First-principles data

GGA-PBE predicts that monoclinic NbInO₃ (C2/m, #12) has an atomic volume of 20.1 Å^3/atom.

G0W0 from r²SCAN, before the exciton predicts that LiF has a calculated Eg (G0W0, no excitonic correction) of 14.83 eV.

r²SCAN predicts that hexagonal In₃Au₂CuMg₃ (P-62m, #189) has a formation energy per atom of -0.34 eV atom⁻¹.

r²SCAN predicts that cubic OsNiK₂O₆ (Fm-3m, #225) has an atomic volume of 11.9 Å^3/atom.